Crystal & Space group & System & Method & Remark & Result \\
\hline
PbTiH$_4$ & R$\bar{3}$m, no. 166 & - & MACE-MPA-0 (machine-learned potential) & - & minimum optical phonon frequency ω$_{min}$ at the Γ point (imaginary modes negative) -34.71 cm-1 \\
CdTiSi2O7 & C2 & - & MACE-MPA-0 (machine-learned potential) & - & minimum optical phonon frequency ω$_{min}$ at the Γ point (imaginary modes negative) 11.01 cm-1 \\
SrAlGeH & P3m1, no. 156 & - & SevenNet-0 (machine-learned potential) & - & minimum optical phonon frequency ω$_{min}$ at the Γ point (imaginary modes negative) 83.13 cm-1 \\
C$_{28}$H$_{26}$N$_4$S$_4$ & P$\bar{1}$, no. 2 & at 4.5 gigapascals & rVV10 & doubtful: the cell isn't fully relaxed & minimum optical phonon frequency ω$_{min}$ at the Γ point (imaginary modes negative) 51.69 cm-1 \\
ScSeF & C2/m, no. 12 & - & SevenNet-0+D3(BJ) (machine-learned potential) & - & minimum optical phonon frequency ω$_{min}$ at the Γ point (imaginary modes negative) 77.70 cm-1 \\
Ru$_2$CoNi$_2$Al$_3$ & R3m, no. 160 & - & PET-OMat-S (machine-learned potential) & - & minimum optical phonon frequency ω$_{min}$ at the Γ point (imaginary modes negative) 118.5 cm-1 \\
SmAg₂Zn & #166 & - & MACE-MPA-0 (machine-learned potential) & doubtful: it relaxed to a cell whose proportions differ from the given one's by over 8% & minimum optical phonon frequency ω$_{min}$ at the Γ point (imaginary modes negative) 24.77 cm-1 \\
PdB2SiO6 & R-3 & - & CHGNet 0.3.0 (machine-learned potential) & - & minimum optical phonon frequency ω$_{min}$ at the Γ point (imaginary modes negative) 143.8 cm-1 \\
Pd5Au & P4/mmm & - & PBEsol & - & minimum optical phonon frequency ω$_{min}$ at the Γ point (imaginary modes negative) 64.17 cm-1 \\
In₂SSeTe & #6 & - & PET-OMat-S+D3(BJ) (machine-learned potential) & - & minimum optical phonon frequency ω$_{min}$ at the Γ point (imaginary modes negative) 29.14 cm-1 \\
Nb$_2$RuAg$_3$ & P6$_3$/mmc, no. 194 & - & PBEsol & - & minimum optical phonon frequency ω$_{min}$ at the Γ point (imaginary modes negative) -81.26 cm-1 \\
NbP6O12 & R-3 & - & SevenNet-l3i5 (machine-learned potential) & - & minimum optical phonon frequency ω$_{min}$ at the Γ point (imaginary modes negative) 15.33 cm-1 \\
C$_6$H$_2$Cl$_2$O$_4$ & P2$_1$/c, no. 14 & at 1.5 gigapascals & PET-OMat-S+D3(BJ) (machine-learned potential) & - & minimum optical phonon frequency ω$_{min}$ at the Γ point (imaginary modes negative) 76.29 cm-1 \\
CdZnTe$_2$ & R3m, no. 160 & (0001) biaxial strain, ε = -3% & r2SCAN & - & minimum optical phonon frequency ω$_{min}$ at the Γ point (imaginary modes negative) 33.62 cm-1 \\
Pb$_3$SnMgTe$_5$ & R3m, no. 160 & - & MACE-MPA-0 (machine-learned potential) & - & minimum optical phonon frequency ω$_{min}$ at the Γ point (imaginary modes negative) 30.24 cm-1 \\
La4SbS7 & P-4m2 & - & SevenNet-0 (machine-learned potential) & - & minimum optical phonon frequency ω$_{min}$ at the Γ point (imaginary modes negative) 17.37 cm-1 \\
Ag$_2$AuSb$_4$ & C2/m, no. 12 & - & LDA & - & minimum optical phonon frequency ω$_{min}$ at the Γ point (imaginary modes negative) 38.32 cm-1 \\
LaGeNbO6 & P-31c & - & PBEsol & - & minimum optical phonon frequency ω$_{min}$ at the Γ point (imaginary modes negative) 74.33 cm-1; mean electronic dielectric constant ε$_∞$ 4.676; mean long-wavelength refractive index 2.163; Δn (n$_e$ − n$_o$) -0.170 \\
Cs$_2$LiIrO$_6$ & Fm$\bar{3}$m, no. 225 & - & MACE-MPA-0 (machine-learned potential) & - & minimum optical phonon frequency ω$_{min}$ at the Γ point (imaginary modes negative) -102.9 cm-1 \\
In$_3$AlO$_6$ & Cmc2$_1$, no. 36 & - & MACE-MPA-0 (machine-learned potential) & - & minimum optical phonon frequency ω$_{min}$ at the Γ point (imaginary modes negative) 58.04 cm-1 \\
Ca2TiBiSe6 & R-3 & - & PET-OMat-S (machine-learned potential) & - & minimum optical phonon frequency ω$_{min}$ at the Γ point (imaginary modes negative) -40.73 cm-1 \\
Mg$_4$La$_2$PtZn & Amm2, no. 38 & - & PET-OMAD-S (machine-learned potential) & - & minimum optical phonon frequency ω$_{min}$ at the Γ point (imaginary modes negative) -115.6 cm-1 \\
C8H6BrN3O2 & P-1 & at 4 GPa & r2SCAN+D3(BJ) & - & minimum optical phonon frequency ω$_{min}$ at the Γ point (imaginary modes negative) 57.97 cm-1 \\
V$_6$MoFe & P4/mmm, no. 123 & - & PET-OMat-S (machine-learned potential) & - & minimum optical phonon frequency ω$_{min}$ at the Γ point (imaginary modes negative) 151.6 cm-1 \\